With r²SCAN, we obtain for an isolated sheet of AlOCl an electron affinity of 1.42 eV.

Calculations on an isolated sheet of PbBi2Te4 with HSE03 yield an electron affinity of 4.30 eV.

With LDA, we obtain for an isolated sheet of Bi3AsSeSTe4 (remark: doubtful) an electron affinity of 4.63 eV.

Calculations on an isolated sheet of ordered PtS0.5Se1.5 (+4.8% biaxial strain in its plane) with GGA-PBE (remark: doubtful) yield an electron affinity of 4.85 eV.

Calculations on an isolated sheet of ZrPtSe2Te2 with HSEsol (remark: doubtful: the step to a band edge, which was taken from another method's bands, may not hold here) yield an electron affinity of 4.41 eV.

Calculations on an isolated sheet of WSeTe with HSEsol yield an electron affinity of 3.50 eV.

With r²SCAN, we obtain for an isolated sheet of HfSSe (remark: doubtful) an electron affinity of 4.92 eV.

Calculations on an isolated sheet of ordered WSe1.5S0.5 with GGA-PBEsol (remark: doubtful) yield an electron affinity of 3.74 eV.